Calculations on the (11-20) surface of Cu3Sn (P63/mmc) (8.2 Å film) with DFT (LDA) yield a DOS near E_F (about ±0.2 eV) of 0.395 states/eV per atom.

With hybrid DFT (HSE06), we obtain for a neutral Ni-on-Pt antisite in La3Pt2NiIn3 (P31m) (27-atom cell, from the pure elements) (remark: doubtful: it includes the strain energy of another functional's geometry) an energy of formation of 1.9 eV.

Calculations on orthorhombic KCd2F5(100) (Immm, no. 71) (film 3.5 angstroms in thickness) with DFT-PBEsol yield a surface energy σ of 0.3 J/m2.

Calculations on antimony substituting for phosphorus (site 2 of 2) in monoclinic CsSiP2O7F (P21, no. 4) (substituted fraction x = 1/8) with DFT-PBEsol (remark: doubtful: the cell isn't fully relaxed) yield a substitutional energy of 5.0 eV.

With DFT-PBEsol, we obtain for an ultrathin sheet of YBr3 a theoretical largest eigenvalue gap in the neighborhood of the Fermi level of 4.126 eV and a theoretical HOMO-LUMO gap of 4.126 eV.

Calculations on Zr6ZnSb2 (P-62m) with DFT-PBEsol yield an enthalpy of formation of -0.6 eV/atom.

With DFT (LDA), we obtain for the (0001) surface of MoRu2 (P63/mmc) (19.6 Å film) an electron work function of 5.0 eV.

With MACE-MPA-0 (machine-learned potential), we obtain for orthorhombic V3CrFe10 (Amm2, no. 38) a G_VRH of 87.99 GPa, a polycrystalline Young's modulus (Hill) of 225.8 GPa, a max. Γ phonon freq. (computed cell) of 261.3 cm^-1, a mixing enthalpy with respect to I4/mmm Cr2Fe5 and I4/mmm V2Fe5 of 5.261 meV/atom, a ν (Hill average) of 0.283 and a longitudinal sound speed in the polycrystalline material of 6.227 km/s.